At the r2SCAN+rVV10//rev-vdW-DF2 level, solid Cr(C6H6)2 (molecular crystal, space group Pa-3, 4 formula units per primitive cell) (remark: the same calculation in rev-vdW-DF2 missed its lab check on differences between like compounds; melting and decomposition are ignored) shows a log10 of the vapor pressure in Pa (25 °C) of -3.0, a log10 of the vapor pressure in Pa (75 °C) of -0.6, a log10 of the vapor pressure in Pa (125 °C) of 1.2, a log10 of the vapor pressure in Pa (175 °C) of 2.6 and a sublimation temperature at a vapor pressure of 1 Torr of 430 K.

At the r²SCAN level, 3C-SiC (F-43m) with In on 0.926% of the Si sites (4.5×10²⁰ cm⁻³) (periodic array of neutral dopants, at the undoped r2SCAN lattice, site symmetry -43m) (remark: not checked against measurements) shows a mean nearest-neighbor distance of In of 2.128 Å, a displacement of In from the lattice site of 0.00 Å, a magnetic moment per dopant of 0.16 μB and a mean nearest-neighbor distance of the replaced atom in the undoped host of 1.887 Å.

At the RPBE level, interstitial F at the coincidence interface of tetragonal MoSi2(110) with β-Si3N4(0001) (1 solute per 0.53 nm², 3:1 surface unit cell match, twist angle 29.9°, Si₃N₄ strain 3.1% and 2.8%) (remark: the same calculation in r2SCAN missed its lab check; an idealized interface, with no sites tried inside the Si3N4; the fracture surfaces are metastable) shows a Rice-Wang change in the work of separation per solute atom (negative if embrittling) (solute on the MoSi2 fracture surface) of -1.47 eV.

At the ωB97M-V//ωB97X-D3(BJ) level, the gas-phase dissociative ionization e⁻ + Si(NMe2)(OMe) → Si(NMe2)⁺ + OCH3 + 2 e⁻ (remark: not checked against measurements) shows a thermochemical threshold energy at 0 K of 10.84 eV.